Computed values

Q: What does r2SCAN give for an In atom (neighbours O at 2.13, 2.16, 2.17, 2.17 and 2.64 Å; H at 1.80 Å; nearest metal In at 3.22 Å; 1.8 Å from the defect) at interstitial H (charge -1; as H on metal; nearest metals In at 1.8 Å, In at 1.8 Å, In at 3.2 Å, In at 3.3 Å and In at 3.5 Å) in amorphous oxide with a metal composition of In:Ga:Zn = 10:1:1 (remark: not checked against measurements; a learned potential made the glass; usually not the lowest form at this charge; includes a lasting rearrangement of the glass; without the cell's charged background, about 0.2 eV higher per unit of positive charge; with the core hole its sign may differ)?
A: The In 1s binding energy shift in the initial-state approximation, relative to the In mean in the pristine film is 0.20 eV and the change in the atom's initial-state In 1s binding energy on introducing the defect is -0.07 eV.